DFT results

According to Boltzmann equation in PET-MAD, on a structure that the potential relaxed and DFT didn't, Cs2HgSnTe4 (I-42m) (temperature: 300) has an orientationally averaged κph at T = 300 K from the BTE with MLIP force constants of 0.55 W/(m·K), a BTE-calculated κ_latt in the direction of easiest heat flow at 300 K (ML interatomic potential) of 0.85 W/(m·K), a Boltzmann-transport lattice thermal conductivity κl along the poorest-conducting direction at 300 K from a machine-learned force field of 0.40 W/(m·K), a ratio of largest to smallest principal lattice thermal conductivity at 300 K from the phonon Boltzmann equation with a machine-learnt potential of 2.13, a direction-averaged LTC in the isotopically pure limit at 300 K (MLP-based phonon BTE) of 0.55 W/(m·K) and an average phonon linewidth-to-frequency ratio at 300 K from the Boltzmann transport equation with a machine-learned interatomic potential of 4.88 %.

At the HSEsol level, Ga2AlAs3 (Imm2) shows a theoretical Eg of 1.88 eV.

At the anisotropic Eliashberg theory in r2SCAN level, Hf4TeS (P-3m1) shows an anisotropic Eliashberg Tc (r2SCAN) of 0.0 K.

According to phonons alone in PBEsol, with the spins held in order, at 300 K, Co2Pt (Pnma) has a phonon-limited electron mean free path at 300 K of 35.9 nm and a phonon contribution to the electrical resistivity at 300 K of 5.15 micro-ohm cm.

According to r2SCAN+rVV10, Dy2ScAlO6 (P21/c) has a ρ of 7.39 g cm⁻³ and an E_compound − E_competing phases of 15 meV atom⁻¹.

At the hybrid DFT (HSE06) level, PbBi2MgTi2O9 (P3c1) shows a magnetic moment of 0.00 μB per atom.

At the DFT (r2SCAN) level, the K3Bi2V3O12(010) surface (C2/c) shows an IP of 5.34 eV.

At the r2SCAN+U level, the (123) surface of CuTcO4 (I-4) shows a surface energy of 0.19 J m⁻².